Calculated properties

1. BaPdO3 (space group P63mc): MACE-MPA-0 (machine-learned potential) bulk modulus 62 GPa
2. HfRhPb (space group Pnma), on the lattice of HfRhGe: PET-OMAD-S (machine-learned potential) bulk modulus 286 GPa
3. NbMo (space group C2/m): HSEsol bulk modulus 241 GPa
4. K2Au (space group P6/mmm): PET-OMAD-S (machine-learned potential) bulk modulus 12 GPa
5. LaLiCdAs2 (space group P3m1): DFT-r2SCAN bulk modulus 60 GPa
6. V5Co7 (space group C2/m): PET-OMat-S (machine-learned potential) bulk modulus 205 GPa
7. ZnGaAlSe3Te (space group P1): SevenNet-l3i5 (machine-learned potential) bulk modulus 35 GPa
8. GaAl4As5 (space group I-4m2): DFT-PBEsol bulk modulus 72 GPa
9. PdLi8 (space group I4/mmm): MACE-MPA-0 (machine-learned potential) bulk modulus 23 GPa
10. Cd3SnSi2O8 (space group C2/m): SevenNet-l3i5 (machine-learned potential) bulk modulus 54 GPa
11. SrCo2NiF8 (space group P2/m): DFT-PBEsol (remark: not the ground state) bulk modulus 67 GPa
12. VFe5Al4 (space group P4/mmm): DFT-PBEsol bulk modulus 205 GPa
13. Ba2AlO3Br (space group P4/nmm): DFT-PBEsol bulk modulus 39 GPa
14. VMnAl2 (space group P4/mmm): DFT-PBEsol bulk modulus 141 GPa
15. UPTe (space group P4/nmm): DFT-PBEsol bulk modulus 87 GPa
16. La2Y2PtCu3 (space group Cm): MACE-MPA-0 (machine-learned potential) bulk modulus 53 GPa
17. VIr7 (space group P-6m2): DFT-PBEsol bulk modulus 370 GPa
18. RbKZnS (space group F-43m): DFT-r2SCAN bulk modulus 20 GPa
19. LiO2I (space group P4_2/ncm): rev-vdW-DF2 bulk modulus 42 GPa
20. fcc Ar: PET-OMAD-S+D3(BJ) (machine-learned potential) bulk modulus 2 GPa; vs experimental value: bulk modulus = 2.7 GPa (solid, temperature above 0 K)
21. Cr2TaWN4 (space group P3): PET-OMat-S (machine-learned potential) bulk modulus 184 GPa
22. SiSn (space group I-4): DFT-PBEsol bulk modulus 63 GPa
23. CoNi4Al5 (space group P3m1): MACE-MPA-0 (machine-learned potential) bulk modulus 141 GPa
24. RbBe4As3 (space group P4/mmm): BEEF-vdW bulk modulus 45 GPa
25. FePd3Cu (space group Cmcm): EAM (force field) bulk modulus 169 GPa
26. NpSb (space group P4/mmm): DFT-HSE06 (remark: doubtful: it relaxed to a cell whose proportions differ from the given one's by over 8%) bulk modulus 65 GPa
27. HfNi4Zn2Ge (space group P4/mmm): DFT-PBEsol bulk modulus 172 GPa
28. CuCo2Al3 (space group I4/mmm): DFT-r2SCAN bulk modulus 176 GPa
29. Be2Ge2P3Sb (space group C2): PET-MAD-S 1.6 (machine-learned potential) bulk modulus 76 GPa
30. Al5PtPd2 (space group I4/mmm), on the lattice of Al5PtNi2: DFT-PBEsol bulk modulus 227 GPa
31. Sr2TaPt4Si3 (space group P-4m2): DFT-PBEsol bulk modulus 137 GPa
32. Al (space group Fm-3m): DFT-HSE06 bulk modulus 82 GPa; vs experimental value: bulk modulus = 76 GPa (fcc, 298 K, from elastic constants)